Calculations on an adsorbed magnesium cluster of 3 atoms on clean NiAl(110) (unreacted with the surface) with RPBE (remark: the same calculation in r2SCAN+rVV10 missed its lab check) yield a flat-lying to heaped or upright conversion energy of 0.76 eV.